Simulation summary

hydrogen interstitial defect in a-In-Zn-O, In/Zn = 1/2 (realization no. 7 of the 156-atom cell, electron chemical potential at the CBM, atomic reference ½H2) was studied in r2SCAN (remark: a learned potential made the glass; the activation energy is too high, to judge by measurements; corrected for the glass's own relaxation), where its lowest formation energy plus long-range migration barrier (charge +1) equals -0.44 eV.
interstitial H in amorphous In-Ga-Zn oxide (In:Ga:Zn = 4:1:1) (174-atom sample no. 3, Fermi level at the conduction band minimum, against ½H2) was studied in HSE06 (remark: a learned potential made the glass; the activation energy is too high, to judge by measurements), where its lowest formation energy plus long-range migration barrier (charge +1) equals -0.08 eV.
H interstitial in amorphous In-W-Zn-O (In:W:Zn = 3:1:2) (sample-averaged, EF = CBM, ½H2 reference) was studied in HSE06 (remark: a learned potential made the glass; the activation energy is too high, to judge by measurements on In-Ga-Zn oxides), where its lowest formation energy plus long-range migration barrier (charge +1) equals 0.61 eV.
hydrogen interstitial defect in a-Sn-Zn-O, Sn/Zn = 1/1 (realization no. 4 of the 155-atom cell, electron chemical potential at the CBM, atomic reference ½H2) was studied in r2SCAN (remark: a learned potential made the glass; the activation energy is too high, to judge by measurements on In-Ga-Zn oxides), where its lowest formation energy plus long-range migration barrier (charge +1) equals -0.22 eV.
Within r2SCAN, hydrogen interstitial in a-SnO2 (realization no. 5 of the 156-atom cell, electron chemical potential at the CBM, atomic reference ½H2) (remark: a learned potential made the glass; the activation energy is too high, to judge by measurements on In-Ga-Zn oxides) is found to have a lowest formation energy plus long-range migration barrier (charge +1) of -0.74 eV.
interstitial H in amorphous In-Ti oxide (In:Ti = 5:1) (mean over samples, Fermi level at the conduction band minimum, against ½H2) was studied in HSE06 (remark: a learned potential made the glass; the activation energy is too high, to judge by measurements on In-Ga-Zn oxides), where its lowest formation energy plus long-range migration barrier (charge +1) equals 0.25 eV.
hydrogen interstitial defect in a-In-Ge-O, In/Ge = 5/1 (realization no. 4 of the 155-atom cell, electron chemical potential at the CBM, atomic reference ½H2) was studied in HSE06 (relaxed in HSE06) (remark: a learned potential made the glass; the activation energy is too high, to judge by measurements on In-Ga-Zn oxides), where its lowest formation energy plus long-range migration barrier (charge +1) equals -0.16 eV.
H_i in low-density a-InGaZnO4 (ρ = 4.75 g/cm³) (realization no. 3 of the 168-atom cell, electron chemical potential at the CBM, atomic reference ½H2) was studied in HSE06 (remark: a learned potential made the glass; the activation energy is too high, to judge by measurements), where its lowest formation energy plus long-range migration barrier (charge +1) equals 0.49 eV.